First-principles data

Task: estimate the G0W0@ωB97X-D3(BJ)//ωB97X-D3(BJ) result for gaseous WF3 (name: tungsten trifluoride) (remark: not checked against measurements; a ground state's spin is unsure).
Answer: BE of occupied level 7 (levels counted from the highest, degeneracies grouped) 36.5 eV

Q: What does G0W0@ωB97X-D3(BJ)//ωB97X-D3(BJ) give for gaseous Ge(OMe) (name: methoxogermanium) (remark: not checked against measurements)?
A: The BE of occupied level 7 (levels counted from the highest, degeneracies grouped) is 15.6 eV, the BE of occupied level 8 (levels counted from the highest, degeneracies grouped) is 17.2 eV, the BE of occupied level 9 (levels counted from the highest, degeneracies grouped) is 22.4 eV and the BE of occupied level 10 (levels counted from the highest, degeneracies grouped) is 30.7 eV.

Task: estimate the G0W0@ωB97X-D3(BJ)//ωB97X-D3(BJ) result for gaseous Ru(vtms)(CO)3 (name: tricarbonyl(vinyltrimethylsilane)ruthenium) (remark: not checked against measurements).
Answer: BE of occupied level 7 (levels counted from the highest, degeneracies grouped) 11.1 eV, BE of occupied level 8 (levels counted from the highest, degeneracies grouped) 11.7 eV, BE of occupied level 9 (levels counted from the highest, degeneracies grouped) 13.7 eV, BE of occupied level 10 (levels counted from the highest, degeneracies grouped) 13.9 eV, BE of occupied level 11 (levels counted from the highest, degeneracies grouped) 14.4 eV and BE of occupied level 12 (levels counted from the highest, degeneracies grouped) 14.6 eV

Task: estimate the G0W0@ωB97X-D3(BJ)//ωB97X-D3(BJ) result for gaseous SiH3(NHMe) (name: (methylamino)silane).
Answer: BE of occupied level 7 (levels counted from the highest, degeneracies grouped) 18.3 eV